Simulation summary

| formula | space group | system | functional | result | experimental value |
|---|---|---|---|---|---|
| orthorhombic Ga2GeO4F2 | Pnma, no. 62 | - | DFT-HSE06 | calculated smallest direct band-gap energy E_g,dir 5.06 eV; calculated E_g (with SOC) 5.06 eV; density 5.26 g/cm3; energy above the lowest-energy combination of other phases -40 meV atom⁻¹ | - |
| cubic GaOs | Pm-3m, no. 221 | - | the Boltzmann equation for a metal (on r2SCAN's electron-phonon coupling, with PBEsol's spin-orbit correction) | electronic mean free path ℓ at room temperature from r²SCAN, with any spin–orbit coupling correction included 4.5 nm; ρ_ph(300 K) from r2SCAN with any SOC correction 14.21 μΩ cm; 300 K resistivity of 8-nm-wide square nanowires from r2SCAN, corrected for spin-orbit interaction where applicable 20.5 μΩ cm; electron transport relaxation time τ_tr at room temperature (Drude model, r2SCAN, incl. any SOC correction) 5.5 fs; r2SCAN electrical resistivity anisotropy ratio (max/min, including any SOC correction) 1.00; phonon-limited resistivity at room temperature along the most conductive direction (r2SCAN, with any spin-orbit correction) 14.21 μΩ cm | - |
| rhombohedral SnPb3Te4 | R-3m, no. 166 | temperature: 600, bands: hse06, carriers: holes, doping: 19 | strained cells' levels (r2SCAN, without spin-orbit coupling) | DP constant for holes 3.6 eV | - |
| Cd2ZnTe2Se | Cm | - | DFT-HSE06 | calculated smallest direct band-gap energy E_g,dir 1.55 eV; calculated E_g (with SOC) 1.33 eV | - |
| monoclinic Zn3Rb2O4 | C2/c, no. 15 | - | DFT-r2SCAN | volume per atom 15.5 Å3/atom | - |
| rhombohedral Hf7Sr2O16 | R-3, no. 148 | - | r2SCAN+rVV10 | rigidity modulus 100 GPa; elastic modulus (E) 257 GPa | - |
| Rh2Pt5 | C2/m | - | DFT-r2SCAN | rigidity modulus 93 GPa; elastic modulus (E) 247 GPa | - |
| rhombohedral Al3NiHf2 | R-3m, no. 166 | - | DFT-r2SCAN | density 8.53 g/cm3; energy above the lowest-energy combination of other phases 11 meV atom⁻¹; cohesive energy E_c 5.28 eV atom⁻¹; electronic density of states at the Fermi level N(E_F) 0.32 per eV per atom | - |
| monoclinic WMnSr2O6 | P21/c, no. 14 | - | r2SCAN+U | density 6.53 g/cm3; energy above the lowest-energy combination of other phases -43 meV atom⁻¹ | WMnSr2O6 (cubic, (NH4)3FeF6 type, Fm-3m): density = 6.59 g/cm³ (calculated from lattice constant) |
| Heusler SnFeCo2 (331) surface | - | - | DFT-r2SCAN | γ_surf 1.90 J m⁻² | - |
| orthorhombic Hg2CaSe2S | Cmc21, no. 36 | - | r2SCAN+rVV10 | calculated energy gap 1.06 eV | - |
| cubic yttrium dodecaboride | Fm-3m, no. 225 | - | DFT-r2SCAN | formation enthalpy -0.27 eV atom⁻¹ | - |
| tetragonal GaInZnTe4 | I-4, no. 82 | - | r2SCANh | calculated energy gap 1.93 eV | - |
| wurtz-stannite CdCu2SiS4 | - | - | DFT-r2SCAN | calculated smallest direct band-gap energy E_g,dir 1.44 eV | band gap = 2.45 eV (orthorhombic) |
| PbSb2O6-type calcium metaantimonate | - | - | DFT-r2SCAN | bulk modulus B_0 110 GPa | - |
| ZrSnO3 | R-3 | - | Boltzmann equation in r2SCAN+rVV10 | off-diagonal share of the lattice thermal conductivity at room temperature from r2SCAN Boltzmann transport 1.86 %; average frequency-normalised phonon linewidth at room temperature (Boltzmann transport, r2SCAN) 2.10 %; average lattice thermal conductivity at room temperature (r2SCAN+rVV10) 10.8 W m-1 K-1 | - |